formula	space group	functional	μ_0M_s [T]	spin polarisation P(EF) [%]
VCrPt2	P4/mmm	r²SCAN	0.27	-21